{"compound": "gas-phase protolysis MoH2(EtCp)2 + CH3OH → MoH2(CH3O)(EtCp) + EtCpH", "system": "EtCpH: 1-ethylcyclopentadiene", "method": "PW6B95-D3(BJ)//ωB97X-D3(BJ)", "remark": "the same calculation in ωB97M-V missed its lab check on transition metals' reaction enthalpies", "reaction enthalpy at 298 K [kJ/mol]": 150.2}
{"compound": "protolytic elimination of HF from ReF₆ + HCl to form ReClF₅ in the gas phase", "method": "r²SCAN-D4//ωB97X-D3(BJ)", "remark": "the same calculation in ωB97M-V missed its lab check on transition metals' reaction enthalpies; strong spin-orbit coupling is left out", "reaction enthalpy at 298 K [kJ/mol]": 9.9}
{"compound": "insertion reaction SnCl₂ + SiCl₂ → Sn(SiCl₃)Cl in the gas phase", "method": "PBE0-D3(BJ)//ωB97X-D3(BJ)", "reaction enthalpy at 298 K [kJ/mol]": -120.8}
{"compound": "gas-phase silylation reaction WOF₄ + SiHCl₃ → WO(SiCl₃)F₃ + HF", "method": "PW6B95-D3(BJ)//ωB97X-D3(BJ)", "remark": "not checked against measurements", "reaction enthalpy at 298 K [kJ/mol]": 126.0}
{"compound": "gas-phase ligand exchange Ru(acac)2(CO)2 + SiH(CH3)3 → RuH(acac)(CO)2 + Si(CH3)3(OC(CH3)(CHC(CH3)(O)))", "system": "acac: acetylacetonate", "method": "PW6B95-D3(BJ)//ωB97X-D3(BJ)", "remark": "not checked against measurements", "reaction enthalpy at 298 K [kJ/mol]": 5.3}
{"compound": "exchange reaction TaHF₄(g) + BH₃(g) → TaH₂F₃(g) + BH₂F(g)", "method": "r²SCAN-D4//ωB97X-D3(BJ)", "remark": "not checked against measurements", "reaction enthalpy at 298 K [kJ/mol]": 42.3}
{"compound": "the gas-phase abstraction V(N(CH3)2)4 + OH → V(CH3NCH2)(N(CH3)2)3 + H2O", "method": "ωB97M-V//ωB97X-D3(BJ)", "remark": "this method missed its lab check on transition metals' reaction enthalpies; a ground state's spin is unsure", "reaction enthalpy at 298 K [kJ/mol]": -167.6, "Gibbs energy of reaction at 100 °C and 1 bar [kJ/mol]": -180.0, "Gibbs energy of reaction at 200 °C and 1 bar [kJ/mol]": -182.9, "Gibbs energy of reaction at 300 °C and 1 bar [kJ/mol]": -185.7, "Gibbs energy of reaction at 400 °C and 1 bar [kJ/mol]": -188.3}
{"compound": "gas-phase reaction Hf(MeCp)2(CH3)2 + cyclo[CH2SiH2CH2SiH2] → Hf(CH2SiH2CH2SiH2(cyclo[CHCHCHCHC(CH3)]))(MeCp)(CH3)2", "system": "second reactant: a molecular model of a carbosilane ring of two Si; surface modeled: a low-k organosilicate", "method": "ωB97M-V//ωB97X-D3(BJ)", "remark": "not checked against measurements", "reaction enthalpy at 298 K [kJ/mol]": 62.7, "Gibbs energy of reaction at 100 °C and 1 bar [kJ/mol]": 115.8, "Gibbs energy of reaction at 200 °C and 1 bar [kJ/mol]": 131.8, "Gibbs energy of reaction at 300 °C and 1 bar [kJ/mol]": 147.9, "Gibbs energy of reaction at 400 °C and 1 bar [kJ/mol]": 164.1}
{"compound": "gas-phase protolysis TaHCp2(OH)2 + H2O → TaCp2(OH)3 + H2", "method": "PW6B95-D3(BJ)//ωB97X-D3(BJ)", "remark": "the same calculation in ωB97M-V missed its lab check on transition metals' reaction enthalpies", "reaction enthalpy at 298 K [kJ/mol]": -41.2}
{"compound": "the gas-phase protolysis MoBr4 + HN(CH3)2 → Mo(N(CH3)2)Br3 + HBr", "method": "ωB97M-V//ωB97X-D3(BJ)", "remark": "this method missed its lab check on transition metals' reaction enthalpies", "reaction enthalpy at 298 K [kJ/mol]": 9.5, "Gibbs energy of reaction at 100 °C and 1 bar [kJ/mol]": 10.6, "Gibbs energy of reaction at 200 °C and 1 bar [kJ/mol]": 10.7, "Gibbs energy of reaction at 300 °C and 1 bar [kJ/mol]": 10.7, "Gibbs energy of reaction at 400 °C and 1 bar [kJ/mol]": 10.5}
{"compound": "the gas-phase oxidative addition Ir(EtCp)(CO) + H2O → IrH(EtCp)(OH)(CO)", "method": "PBE0-D3(BJ)//ωB97X-D3(BJ)", "remark": "the same calculation in ωB97M-V missed its lab check on transition metals' reaction enthalpies; strong spin-orbit coupling is left out", "reaction enthalpy at 298 K [kJ/mol]": -131.2}
{"compound": "protolytic elimination of H₂ from RhH(CO)₄ + HBr to form RhBr(CO)₄ in the gas phase", "method": "r²SCAN-D4//ωB97X-D3(BJ)", "remark": "the same calculation in ωB97M-V missed its lab check on transition metals' reaction enthalpies", "reaction enthalpy at 298 K [kJ/mol]": -16.0}
{"compound": "the gas-phase insertion SiCl4 + SiHCl → SiHCl2SiCl3", "method": "ωB97M-V//ωB97X-D3(BJ)", "reaction enthalpy at 298 K [kJ/mol]": -178.9, "Gibbs energy of reaction at 100 °C and 1 bar [kJ/mol]": -121.9, "Gibbs energy of reaction at 200 °C and 1 bar [kJ/mol]": -105.5, "Gibbs energy of reaction at 300 °C and 1 bar [kJ/mol]": -89.2, "Gibbs energy of reaction at 400 °C and 1 bar [kJ/mol]": -72.8}
{"compound": "the gas-phase ligand exchange BHBr2 + BH3 → BH2Br + BH2Br", "method": "ωB97M-V//ωB97X-D3(BJ)", "remark": "not checked against measurements", "reaction enthalpy at 298 K [kJ/mol]": -11.9, "Gibbs energy of reaction at 100 °C and 1 bar [kJ/mol]": -16.5, "Gibbs energy of reaction at 200 °C and 1 bar [kJ/mol]": -17.7, "Gibbs energy of reaction at 300 °C and 1 bar [kJ/mol]": -18.8, "Gibbs energy of reaction at 400 °C and 1 bar [kJ/mol]": -19.9}
{"compound": "exchange reaction MoO₂F₂(g) + SiH(CH₃)₃(g) → MoH(O)₂F(g) + SiF(CH₃)₃(g)", "method": "ωB97M-V//ωB97X-D3(BJ)", "remark": "not checked against measurements", "reaction enthalpy at 298 K [kJ/mol]": -34.6, "Gibbs energy of reaction at 100 °C and 1 bar [kJ/mol]": -37.5, "Gibbs energy of reaction at 200 °C and 1 bar [kJ/mol]": -38.3, "Gibbs energy of reaction at 300 °C and 1 bar [kJ/mol]": -39.1, "Gibbs energy of reaction at 400 °C and 1 bar [kJ/mol]": -39.9}
{"compound": "gas-phase HF activation by Rh(CH₂CHCH₂)(CO) through oxidative addition to yield RhH(CH₂CHCH₂)F(CO)", "method": "ωB97M-V//ωB97X-D3(BJ)", "remark": "this method missed its lab check on transition metals' reaction enthalpies", "reaction enthalpy at 298 K [kJ/mol]": -18.1, "Gibbs energy of reaction at 100 °C and 1 bar [kJ/mol]": 33.6, "Gibbs energy of reaction at 200 °C and 1 bar [kJ/mol]": 47.5, "Gibbs energy of reaction at 300 °C and 1 bar [kJ/mol]": 61.4, "Gibbs energy of reaction at 400 °C and 1 bar [kJ/mol]": 75.2}